Computed values

formula & symmetry & system & theory & remark & result \\
\hline
V2Se3 & - & sheet & DFT (PBEsol) & - & work function 5.0 eV \\
CoPt3 & Pm-3m & Fe substituting for Co, 1 in 8 & PBEsol+DMFT & - & largest lasting moment of a d shell in the paramagnet 2.878 μB; largest instantaneous moment of a d shell 3.031 μB \\
ordered Mg$_{0.2}$Cd$_{0.4}$Hg$_{0.4}$S(100) surface & I$\bar{4}$m2, tetragonal & 6.2-Å-thick slab & DFT (r2SCAN) & - & surface energy 0.4 J/m2 \\
fcc Fe & - & Ge substitutional (GeFe), 1-in-27 replacement & r²SCAN+rVV10 & doubtful & net spin moment of the cell 71.69 μB \\
Ni$_{6}$S$_{2}$Si(100) surface & I4mm, tetragonal & 6.9-Å-thick slab & DFT (r2SCAN) & - & density of states within about 0.2 eV of the Fermi level 0.732 states/eV per atom \\
iron nitride Fe$_{8}$N & I4/mmm, tetragonal & (101) slab, 12.4-Å-thick slab & DFT (PBEsol) & - & surface energy 2.8 J/m2 \\
Fe3Co3Ga2 & Pmmm & Pt substituting for Fe (next to 4 Fe and 4 Ga), 16.7% Pt & DFT (r2SCAN) & - & lattice constant a 4.049 Å; lattice constant b 4.048 Å; lattice constant c 5.875 Å; mean distance from the doped site to its 8 nearest neighbours 2.574 Å; change in volume per atom 2.488 % \\
Al$_{5}$As$_{5}$In$_{2}$Sb$_{2}$ & Cm, monoclinic & - & GW (G₀W₀@r²SCAN) & - & calculated widest gap near the Fermi level 1.350 eV; calculated gap between filled and empty levels 1.350 eV \\
Sr-Pd-Ag-Bi compound Sr$_{2}$Pd$_{3}$AgBi$_{4}$ & P$\bar{4}$m2, tetragonal & neutral interstitial O (O$_{i}$), cell size N$_{atoms}$ = 30 & hybrid DFT (HSE06) & - & density of states within about 0.4 eV of the Fermi level 0.354 states/eV per atom \\
3R-CCl$_{2}$Lu$_{2}$ & - & nanosheet, N = 2 layers & r²SCAN+D3(BJ) & - & electron affinity 4.6 eV \\
Cu$_{2}$SbTe$_{3}$(010) surface & Cc, monoclinic & 22.0-Å-thick slab & DFT (PBEsol) & - & surface energy 0.2 J/m2 \\
BaCo$_{2}$O$_{8}$P$_{2}$ & R$\bar{3}$, rhombohedral & neutral Co vacancy (VCo), cell size N$_{atoms}$ = 52 & hybrid DFT (HSE06) & doubtful: the cells may differ in a second way, such as a distortion that only some of them made, so their differences needn't come from the stated change & calculated widest gap near the Fermi level 2.227 eV \\
Sr-Cu compound Sr$_{5}$Cu$_{3}$ & Fmmm, orthorhombic & Au substitutional on Cu (AuCu) (site 3 of 3), 1-in-12 replacement & DFT (LDA) & - & density of states within about 0.4 eV of the Fermi level 0.687 states/eV per atom \\
zirconium aluminum oxide Zr$_{3}$Al$_{2}$O & P4$_{1}$32, cubic & (001) slab, 3.7-Å-thick slab & hybrid DFT (HSE06) & doubtful: this k-mesh is coarse for a metal & work function 3.3 eV \\
strontium calcium silicide SrCaSi & P31m, trigonal & Zn substitutional on Si (ZnSi) (next to 6 Ca and 3 Sr), 1-in-9 replacement & DFT (PBEsol) & doubtful: the moment doesn't fit the electron count, so bands are partly filled on this k-mesh & net spin moment of the cell 1.898 μB; largest spin moment on one atom 0.150 μB \\
ordered Hg$_{0.25}$Zn$_{0.75}$Te & Pm, monoclinic & - & hybrid DFT (HSE06) & - & calculated widest gap near the Fermi level 1.420 eV; calculated gap between filled and empty levels 1.420 eV \\
ordered InP$_{0.5}$Sb$_{0.5}$ & P$\bar{1}$, triclinic & neutral P vacancy (VP) (5-fold site), pure-element reservoirs, 36-atom supercell & DFT (r2SCAN) & - & defect formation energy 1.0 eV \\
lanthanum iridium germanide LaIrGe$_{2}$ & - & (001)-cut slab, thickness ~9 Å, Pt replacing the outermost Ir atoms & DFT (PBEsol) & - & work function 4.0 eV \\
CaHK$_{3}$O$_{8}$P$_{2}$ & C2/m, monoclinic & neutral interstitial He (He$_{i}$), pure-element reservoirs, 30-atom supercell & DFT (r2SCAN) & - & defect formation energy 0.3 eV \\
Pt-Al compound Pt$_{3}$Al & I4/mcm, tetragonal & - & DFT (r2SCAN) & - & lattice constant a 5.472 Å; lattice constant c 7.882 Å \\
Mg3CdAsSe2I & P1 & - & hybrid DFT (HSE06) & - & volume 29 Å³/atom \\
wolframite-type InVO4 & P2/c & Cu substituting for In, 1 in 4 & DFT (LDA) & doubtful: it includes the strain energy of another functional's geometry & substitution energy 4.1 eV \\
Cs2LiBiCl6 & Fm-3m & Pb substituting for Bi, 1 in 4 & hybrid DFT (HSE06) & - & calculated widest gap near the Fermi level 3.614 eV; calculated gap between filled and empty levels 0.000 eV \\
lutetium zirconium oxide Lu$_{4}$Zr$_{3}$O$_{12}$ & P1, triclinic & - & hybrid DFT (HSE06) & - & energy of formation -3.7 eV/atom \\
GeS$_{2}$(010) surface & Fdd2, orthorhombic & 9.4-Å-thick slab & DFT (r2SCAN) & - & mean distance to the nearest neighbour 2.236 Å; distance between the film's outermost nuclei 7.873 Å; shortest distance between two atoms 2.209 Å \\
TbRu2P2(100) slab & I4/mmm & 6.0 Å thick film & HISS & - & calculated band gap 0.0 eV \\
B6C & R-3m & Zn substituting for B (next to 1 C), 1 in 48 & DFT (r2SCAN) & - & substitution energy 3.8 eV \\
ordered In$_{0.25}$Al$_{0.625}$Ga$_{0.125}$Sb$_{0.25}$As$_{0.75}$ & Fmm2, orthorhombic & - & DFT (PBEsol) & - & mean electron mass 0.07 m_e \\
A15 Nb$_{3}$Te & - & B substitutional on Te (BTe), 1-in-8 replacement & rev-vdW-DF2 & doubtful: it includes the strain energy of another functional's geometry & substitution energy 0.9 eV \\
potassium strontium zinc selenide K$_{2}$SrZn$_{2}$Se$_{4}$ & C2/m, monoclinic & - & hybrid DFT (HSE06) & - & mean distance from Se to its nearest neighbour 2.483 Å \\
gallium aluminum antimonide GaAl$_{2}$Sb$_{3}$ & Cc, monoclinic & - & DFT (PBEsol) & - & energy of formation -0.1 eV/atom \\
lanthanum platinum arsenide LaPtAs & P6$_{3}$/mmc, hexagonal & Al substitutional on Pt (AlPt), 1-in-8 replacement & DFT (LDA) & - & density of states within about 0.4 eV of the Fermi level 0.528 states/eV per atom \\